First-principles data

1. Sr2Pb3 (P4/mbm): r2SCAN+D3(BJ) (remark: doubtful: it includes the strain energy of another functional's geometry) heat of formation -0.59 eV atom⁻¹
2. Ta2N (P-3m1): DFT-LDA (remark: doubtful: it includes the strain energy of another functional's geometry) heat of formation -1.06 eV atom⁻¹; vs observed: Ta2N (phase not stated): formation enthalpy -65 kcal/mol (298 K)
3. tetragonal bismuthyl chloride: r2SCAN+D4 (remark: doubtful: it includes the strain energy of another functional's geometry) heat of formation -1.51 eV atom⁻¹; vs observed: formation enthalpy -369 kJ/mol (tetragonal)
4. InGaAl4N6 (#8): DFT (PBEsol) heat of formation -1.08 eV atom⁻¹
5. HfSn2Te4SSe, nanosheet: DFT (PBEsol) heat of formation -0.43 eV atom⁻¹
6. scheelite-type barium tungsten oxide: r2SCAN meta-GGA (remark: doubtful: it includes the strain energy of another functional's geometry) heat of formation -2.85 eV atom⁻¹; vs observed: formation enthalpy -402 kcal/mol (298 K)
7. Li8Au4Ga2AsP (#6): DFT (PBEsol) heat of formation -0.54 eV atom⁻¹
8. ordered Ta0.5Nb0.5P (#7): RPBE (remark: doubtful: it includes the strain energy of another functional's geometry) heat of formation -0.95 eV atom⁻¹
9. CoNiB (#46): DFT (PBE) heat of formation -0.23 eV atom⁻¹
10. CdSnGe2O7 (#5): PBE+D3 (remark: doubtful: it includes the strain energy of another functional's geometry) heat of formation -1.54 eV atom⁻¹
11. TiS (titanium(II) sulfide) (#187): DFT (PBEsol) heat of formation -1.65 eV atom⁻¹; vs observed: TiS (P63/mmc): formation enthalpy -65 kcal/mol (298 K)
12. WMoS2Se2 (#6), nanosheet, 1 monolayer: rev-vdW-DF2 heat of formation -0.73 eV atom⁻¹
13. Al3GaAs2Sb2 (Pmm2): PET-MAD-S 1.6 (machine-learned potential) heat of formation -0.38 eV atom⁻¹
14. alpha-SnS (Pnma): optB86b-vdW (remark: doubtful: it includes the strain energy of another functional's geometry) heat of formation -0.62 eV atom⁻¹; vs observed: formation enthalpy -100 kJ/mol (298 K)
15. tetragonal tin monophosphide: r2SCAN+D3(BJ) (remark: doubtful: it includes the strain energy of another functional's geometry) heat of formation -0.05 eV atom⁻¹
16. wurtzite indium(III) antimonide: SevenNet-l3i5+D3(BJ) (machine-learned potential) heat of formation -0.03 eV atom⁻¹; vs observed: InSb (zincblende, F-43m): formation enthalpy -0.158 eV/atom (300 K)
17. Si6Sn3Ge2C (#143): DFT (PBEsol) heat of formation 0.19 eV atom⁻¹
18. ZnSiO3 (zinc metasilicate) (#155): DFT (PBEsol) heat of formation -2.11 eV atom⁻¹; vs observed: ZnSiO3 (phase not stated): formation enthalpy -294.6 kcal/mol (298 K)
19. RbCdHg3As3 (#25): PBEsol+D3(BJ) (remark: doubtful: it includes the strain energy of another functional's geometry) heat of formation 0.02 eV atom⁻¹
20. PtPd2NiSiGe3 (#6): DFT (PBEsol) heat of formation -0.50 eV atom⁻¹
21. CuPt-ordered In0.5Ga0.5P: DFT (PBE) (remark: doubtful: it includes the strain energy of another functional's geometry) heat of formation -0.29 eV atom⁻¹
22. Ba2HfO4 (#139): SevenNet-l3i5+D3(BJ) (machine-learned potential) heat of formation -3.26 eV atom⁻¹
23. W2MoTe2S2Se2, nanosheet: WC (remark: doubtful: it includes the strain energy of another functional's geometry) heat of formation -0.56 eV atom⁻¹
24. In6Se5S (#8): r2SCAN+D3(BJ) heat of formation -0.68 eV atom⁻¹
25. Mg3Li2Au (#164): DFT (PBEsol) heat of formation -0.32 eV atom⁻¹
26. HfSiC2 (P3m1): DFT-LDA heat of formation -0.05 eV atom⁻¹
27. Co3NiO6 (#146): DFT (PBEsol) (remark: doubtful: it includes the strain energy of another functional's geometry) heat of formation -1.09 eV atom⁻¹
28. alpha-Ga2O3 (R-3c): PBE+D3(BJ) (remark: doubtful: it includes the strain energy of another functional's geometry) heat of formation -1.89 eV atom⁻¹; vs observed: Ga2O3 (C2/m): formation enthalpy -1105 kJ/mol
29. W4S4Se3Te (#6): rev-vdW-DF2 heat of formation -0.69 eV atom⁻¹
30. Pt3Se4S2 (#146): DFT-LDA heat of formation -0.46 eV atom⁻¹
31. TiSi2O6 (C2): SevenNet-0 (machine-learned potential) heat of formation -2.91 eV atom⁻¹
32. HfTiC (#65): r2SCAN meta-GGA heat of formation -0.77 eV atom⁻¹